zinc gallium tin nitride (ZnGa₃SnN₅) [P2₁] by r²SCAN -> crystal density 6.32 g/cm³, decomposition energy (negative if stable) 12 meV/atom, cohesion energy 4.14 eV per atom
Zn2I5Cl [P21/m], (110) surface by r²SCAN -> E_surf 0.12 J/m^2
Li₃Y₁₃O₁₀N₆ [R3̄m] by r²SCAN -> crystal density 5.46 g/cm³, decomposition energy (negative if stable) 101 meV/atom, cohesion energy 6.27 eV per atom, DOS at E_F 0.12 per eV per atom
Ru-Ga compound RuGa₄ [Im3̄m] by r2SCAN+rVV10 -> crystal density 6.91 g/cm³, decomposition energy (negative if stable) 134 meV/atom, cohesion energy 3.93 eV per atom, DOS at E_F 0.51 per eV per atom
zinc zirconium titanium nitride (Zn₃ZrTi₂N₆) [P31m] by r2SCANh -> net magnetic moment μ 0.00 μB per atom
IrSi2 [Fm-3m] by r²SCAN -> bulk modulus B 201 GPa
NaGe₂Br₅ [C2], window: 150 450 by HSE06 (remark: relaxed again to a c axis 9% longer than its try's) -> highest Γ-point phonon frequency without LO–TO splitting (HSE06) 200 cm-1
Ba2PI [R-3m] by HSE06 -> calculated electronic band gap 1.91 eV
Pr2ZnSn4 [Pnma] by r2SCAN, for the best-conducting or the mean polarisation -> lowest plasmon energy (best-conducting or mean polarization) 13.82 eV
radium lutetium tantalum oxide (Ra₂LuTaO₆) [Fm3̄m] by G0W0 from r2SCAN -> offset of the lowest direct bandgap above the fundamental bandgap in one-shot GW before excitonic corrections 0.00 eV
CuBS [R3m] by r2SCAN+D4 -> cell volume per atom 13.1 Å³ per atom
KAsTeS [Cc] by HSE06 -> calculated direct band gap 1.13 eV